Calculated properties

r²SCAN run on SnGaAlI6 (R3) (remark: doubtful: it includes the strain energy of another functional's geometry) finished: energy of mixing from Ga2SnI6 and Al2SnI6 in the R3 structure = -14.76 meV/atom